Simulation summary

HfZrNbN3 (Imm2), (010) surface, 4.5 Å film / DFT-PBE / average nearest-neighbor distance ⟨d_NN⟩: 2.210 Å / film thickness (nucleus to nucleus): 2.663 Å / shortest interatomic distance d_min: 2.132 Å
orthorhombic GaAl2P3 (Imm2, No. 44), (100) facet, 3.9 Å thick film / HSE06@PBE / calculated energy gap: 2.99 eV
rhombohedral carborundum (SiC) (R-3m, No. 166), Ga at the Si position, 1/14 substitution / WC (remark: doubtful: it includes the strain energy of another functional's geometry) / substitutional energy: 1.40 eV
rhombohedral BaSrNF (R3m, No. 160) / GLLB-SC (remark: doubtful) / harmonic mean of the directional hole effective masses: 4.014 m_0